Simulation summary

r2SCAN meta-GGA run on AlP (space group P6cc) finished: cell volume per atom = 25.3 A^3/atom
r2SCAN meta-GGA run on VNi4Pt6Au3 (space group P4/mmm) finished: cell volume per atom = 14.3 A^3/atom
r2SCAN meta-GGA run on Sc6CO6 (space group R-3m) finished: cell volume per atom = 11.4 A^3/atom
r2SCAN meta-GGA run on Ti32Ga4Ge8As4O (space group Amm2), without spin polarization finished: cell volume per atom = 15.5 A^3/atom
r2SCAN meta-GGA run on Y2ThNi2 (space group C2/m) finished: cell volume per atom = 22.9 A^3/atom
r2SCAN+D4 run on P2Te3O14 (space group R-3m) finished: cell volume per atom = 13.6 A^3/atom
r2SCAN+rVV10 run on Zr2O2SeS (space group P4/nmm) finished: cell volume per atom = 14.3 A^3/atom
r2SCAN meta-GGA run on Ga3F8 (space group Immm) finished: cell volume per atom = 14.7 A^3/atom
r2SCAN meta-GGA run on Ti24Sb24O (space group R3), without spin polarization finished: cell volume per atom = 21.6 A^3/atom
r2SCAN meta-GGA run on KNaLa14Ge7Te8 (space group R3m) finished: cell volume per atom = 33.4 A^3/atom
optB86b-vdW run on K2Y2S3 (space group R-3m) finished: cell volume per atom = 28.2 A^3/atom
HSE06 hybrid DFT run on Cu2GaAlO4 (space group P-3m1) finished: cell volume per atom = 10.5 A^3/atom